PBEsol ΔSCF on HSE06 geometries predicts that a Si atom (bonded to 4 O at 1.61 to 1.65 Å; 5.0 Å into the amorphous SiO2 from the interface) in a stack of SiO2 over Si3N4 (model #2) (remark: atoms' shifts narrowly missed their lab check; one small model of the interface; the frozen core made Si's shifts 12% too large in test molecules; includes this model's interface dipole) has a Si 2p core-level shift with respect to the mean binding energy in the a-Si3N4 interior of 1.79 eV, a Si 2p BE shift due to initial-state effects, relative to the average BE inside the a-Si3N4 layer of 0.83 eV and a final-state screening component of the Si 2p XPS shift from the mean line in the bulk-like region of the amorphous Si3N4 of 0.96 eV.
PBEsol ΔSCF on r2SCAN geometries predicts that a complex of O incorporated on the N sublattice and the N vacancy in β-silicon nitride (P6_3/m) (charge 0, on the N site with 3 Si at 1.73 Å and the N site with 3 Si at 1.73 to 1.74 Å, atom: Si with 2 N at 1.83 Å and 2 Si at 2.32 to 2.49 Å, 1.1 Å from the defect) (remark: such values missed their lab check; the frozen core may make Si's shifts 10 to 20% too large) has a ΔBE(Si 2p) vs. defect-free bulk of -0.87 eV.